Experimentally, MgSiN2 (Pna21) has a band gap of 5.6 eV (X-ray emission and absorption). PBEsol predicts that orthorhombic MgSiN$_2$ [Pna2$_1$, no. 33] has a calculated largest gap near E$_F$ of 4.056 eV and a calculated ε(lowest unoccupied) − ε(highest occupied) of 4.056 eV.

PBEsol+DMFT predicts that Nb$_2$CN [P3m1, no. 156] has a highest long-lived on-site d-electron moment in the paramagnetic (PM) phase of 0.087 μB and a largest equal-time local magnetic moment of any d shell of 1.655 μB.